DFT results

We ran r2SCAN on the (221) surface of MgAl3 (Pm-3m) and found that its surface energy is 0.9 J/m2. When BaLaS4Sc2Se2Tl(110) (Cc, No. 9) is calculated with r2SCAN, the surface energy is 0.5 J/m2.